amorphous SiBCN with 8% H (modelled as Si28B24N54C8H10), reaction B-N + HF → B-F + H-N of one molecule with one B-N bond, at one 1.44 Å bond picked for a low transition state, with the attacked B bonded to 3 N, and the leaving N to 1 H, 1 B and 1 Si at angles of 116° and 118° to the bond by rev-vdW-DF2 on r2SCAN+rVV10 geometries (remark: not checked against measurements; the glass is a bond-switching model; this glass's gap and easiest reactions may be those of defects) => ΔE(free molecule + empty glass → pre-reaction complex) -0.65 eV
amorphous SiCN:H dielectric whose H atomic fraction is 39% (represented by Si₃₆N₂₂C₂₈H₅₄), reaction Si-H + H2S → Si-SH + H2 of one molecule with one Si-H bond, local environment of one typical 1.5 Å bond: 1 H, 1 N and 2 C around the attacked Si, 1 Si on the leaving H by r2SCAN on r2SCAN+rVV10 geometries (remark: not checked against measurements; the glass is a bond-switching model) => ΔE(free molecule + empty glass → pre-reaction complex) -0.18 eV
Si₂₇C₁₈O₄₅H₅₄ model of organosilicate glass (SiCOH) with a methyl-to-silicon ratio of 2:3, reaction Si-CH3 + HF → Si-F + CH4 of one molecule with one Si-CH3 bond, attack at the Si of one SiO3C1 unit, 1.83 Å bond picked for low saddle-point energy, leaving C attached to 3 H and 1 Si at 109°, 110° and 113° to this bond by PBE0-D3(BJ) on r2SCAN+rVV10 geometries (remark: not checked against measurements; the glass is a bond-switching model) => ΔE(free molecule + empty glass → pre-reaction complex) -0.29 eV
a-SiO₂, reaction Si-O + H2S → Si-SH + H-O of one molecule with one Si-O bond, at a typical Si–O–Si linkage of 158°, breaking bond 1.61 Å, target Si bonded to 4 O, leaving O to 2 Si by rev-vdW-DF2 on r2SCAN+rVV10 geometries (remark: not checked against measurements; a learned potential made the glass) => ΔE(free molecule + empty glass → pre-reaction complex) -0.31 eV
hydrogenated amorphous silicon carbide (a-SiC:H, 42 at.% H, Si₄₀C₄₄H₆₀ cell), reaction Si-C + H2 → Si-H + H-C of one molecule with one Si-C bond, at one 1.97 Å bond picked for a low transition state, with the attacked Si bonded to 3 C and 1 Si, and the leaving C to 2 H and 2 Si at angles of 103°, 110° and 130° to the bond by r2SCAN on r2SCAN+rVV10 geometries (remark: not checked against measurements; the glass is a bond-switching model) => ΔE(free molecule + empty glass → pre-reaction complex) 0.83 eV